| Crystal | System | Method | Remark | Adsorption energy before reaction (negative if bound) [eV] | Energy of reaction between isolated reactants and isolated products [eV] | Reaction energy from separated reactants to adsorbed products, before desorption [eV] | Energy needed to release the adsorbed product into the gas phase [eV] |
|---|---|---|---|---|---|---|---|
| Si(001)-(2×1):H with rebonded SB steps | reaction Si3H8(g) + H* → SiH3* + Si2H6(g) (exchange with a surface group; the molecule's Si atom gives one of its own H atoms to the leaving group, and takes the surface's) at a surface Si atom that is rebonded to a step, 4.73 nm² cell | RPBE//r²SCAN+rVV10 | not checked against measurements | 0.34 | -0.08 | 0.15 | -0.22 |